DFT results

transition-state theory on rev-vdW-DF2//r2SCAN+rVV10 run on clean Cu(111), reaction [C6H6N]* + Ru(EtCp)2 → EtCp* + [C6H6N]Ru(EtCp) (Ru(EtCp)2 = bis(ethylcyclopentadienyl)ruthenium) at a full inhibitor layer of aniline (bound by aniline → C6H6N* + ½ H2; 5.4 per nm²), less one molecule per cell,, surface cell area 1.48 nm², p = 10 Pa (remark: not checked against measurements; a higher saddle may lie on the way; a surface atom is drawn up, over an unknown barrier; no saddle was found; the products lie above the transition state; with estimated vibrations) finished: log10 of the net rate per site in s⁻¹, ignoring competing reactions (150 °C) = -44.0, log10 of the net rate per site in s⁻¹, ignoring competing reactions (250 °C) = -35.0, log10 of the net rate per site in s⁻¹, ignoring competing reactions (350 °C) = -28.9
transition-state theory on optB88-vdW//r2SCAN+rVV10 run on a-Al2O3 (7.2 OH/nm²), reaction OctSH → C8H17S* + H* (by S-H scission; OctSH = 1-octanethiol), surface cell area 2.22 nm², p = 10 Pa (remark: r2SCAN+rVV10 missed its lab check on sticking probabilities; one patch of a glass that a learned potential made; the product can fall back, so it assumes a further step that takes 1 s; the slab has a lower form; with estimated vibrations) finished: log10 of the net rate per site in s⁻¹, ignoring competing reactions (150 °C) = -7.5, log10 of the net rate per site in s⁻¹, ignoring competing reactions (250 °C) = -8.2, log10 of the net rate per site in s⁻¹, ignoring competing reactions (350 °C) = -9.5, log10 of the net rate per site in s⁻¹, ignoring competing reactions (450 °C) = -10.4
transition-state theory on HSE06-D3(BJ)//r2SCAN+rVV10 run on a-InGaZnO4 (6.9 OH/nm²), reaction O-H* + Ru(tmm)(CO)3 → O-Ru(CO)3(tmm·H)* (Ru(tmm)(CO)3 = tricarbonyl(trimethylenemethane)ruthenium) at a full inhibitor layer of (dimethylamino)trimethylsilane (bound by SiMe3(NMe2) + H* → SiC3H9* + C2H7N; 3.4 per nm²), less one molecule per cell,, surface cell area 1.16 nm², p = 10 Pa (remark: not checked against measurements; from a constrained structure, not a true saddle; one patch of a glass that a learned potential made; the product can fall back, so it assumes a further step that takes 1 s; the slab has a lower form; the true top may be higher; with estimated vibrations) finished: log10 of the net rate per site in s⁻¹, ignoring competing reactions (150 °C) = -31.2, log10 of the net rate per site in s⁻¹, ignoring competing reactions (250 °C) = -27.9, log10 of the net rate per site in s⁻¹, ignoring competing reactions (350 °C) = -25.6
transition-state theory on r2SCAN+rVV10 run on clean Co(0001), reaction [C5H7O2]* + Ru(tmm)(CO)3 → [C5H7O2]Ru(tmm)(CO)2* + CO (Ru(tmm)(CO)3 = tricarbonyl(trimethylenemethane)ruthenium) at a full inhibitor layer of acetylacetone (enol) (bound by Hacac → C5H7O2* + ½ H2; 2.7 per nm²), less one molecule per cell,, surface cell area 1.47 nm², p = 10 Pa (remark: not checked against measurements; other bonds change too; with estimated vibrations) finished: log10 of the net rate per site in s⁻¹, ignoring competing reactions (150 °C) = -8.1, log10 of the net rate per site in s⁻¹, ignoring competing reactions (250 °C) = -3.8, log10 of the net rate per site in s⁻¹, ignoring competing reactions (350 °C) = -0.8